formula	symmetry	theory	result	lab value
Na3PtH4	Pmmm	DFT (PBEsol)	crystal density 4.26 g/cm³; density of states at the Fermi energy 0.07 per eV per atom	-
3R-Nb2CS2	-	r²SCAN+rVV10	crystal density 5.44 g/cm³; energy relative to competing phases 36 meV atom⁻¹; E_coh 6.53 eV per atom; density of states at the Fermi energy 0.31 per eV per atom	-
CdZn2O3	Cmc21	DFT (r2SCAN)	crystal density 6.15 g/cm³; energy relative to competing phases 25 meV atom⁻¹; E_coh 3.57 eV per atom	-
tetragonal barium tetrafluorostannate	-	DFT (r2SCAN)	crystal density 5.29 g/cm³; energy relative to competing phases -26 meV atom⁻¹; E_coh 4.81 eV per atom	density 5.15 g/cm³ (tetragonal, X-ray density)
CsKI2F4	C2/c	r²SCAN+rVV10	crystal density 4.11 g/cm³; energy relative to competing phases 23 meV atom⁻¹; E_coh 3.05 eV per atom	-
Zr3Te4	P2/m	r²SCAN+D4	crystal density 6.72 g/cm³; density of states at the Fermi energy 0.707 per eV per atom	-
InSnF3	P21/c	DFT (r2SCAN)	crystal density 4.62 g/cm³; energy relative to competing phases 88 meV atom⁻¹; E_coh 3.81 eV per atom	-
BaCoRuP2	I-4m2	r²SCAN+rVV10	crystal density 6.41 g/cm³; energy relative to competing phases 5 meV atom⁻¹; E_coh 5.17 eV per atom; density of states at the Fermi energy 0.33 per eV per atom	-
AcPaC2	R-3m	DFT (r2SCAN)	crystal density 10.36 g/cm³; energy relative to competing phases 175 meV atom⁻¹; E_coh 6.49 eV per atom; density of states at the Fermi energy 0.61 per eV per atom	-
TaReC2	P-6m2	DFT (r2SCAN)	crystal density 15.28 g/cm³; energy relative to competing phases 150 meV atom⁻¹; E_coh 7.91 eV per atom; density of states at the Fermi energy 0.09 per eV per atom	-
Ta4NiSi	P4/mcc	DFT (r2SCAN)	crystal density 14.23 g/cm³; E_coh 7.30 eV per atom; density of states at the Fermi energy 0.69 per eV per atom	-
ScTi2N2	Immm	DFT (r2SCAN)	crystal density 4.54 g/cm³; energy relative to competing phases 50 meV atom⁻¹; E_coh 6.29 eV per atom; density of states at the Fermi energy 0.51 per eV per atom	-
CsIn(SeO3)2	R-3m	r²SCAN+rVV10	crystal density 4.74 g/cm³; energy relative to competing phases -36 meV atom⁻¹; E_coh 4.02 eV per atom	-
ZnICl	Pna21	DFT (r2SCAN)	crystal density 3.74 g/cm³; energy relative to competing phases 21 meV atom⁻¹; E_coh 2.37 eV per atom	-
YSc2Se3Cl3	P-1	r²SCAN+rVV10	crystal density 3.73 g/cm³; energy relative to competing phases 29 meV atom⁻¹; E_coh 5.02 eV per atom	-
potassium iodate	Pnma	DFT (r2SCAN)	crystal density 3.78 g/cm³; E_coh 3.09 eV per atom	KIO3 (monoclinic): density 3.89 g/cm³ (298 K)